{"compound": "LaAgZn", "space_group": "#12", "method": "r2SCAN", "mean Bader charge (La) [e]": 1.38, "mean Bader charge (Ag) [e]": -0.90, "mean Bader charge (Zn) [e]": -0.48}
{"compound": "Ba3Co2O8", "space_group": "R-3m", "method": "r²SCAN+U", "mean Bader charge (Ba) [e]": 1.64, "mean Bader charge (Co) [e]": 1.62, "mean Bader charge (O) [e]": -1.02}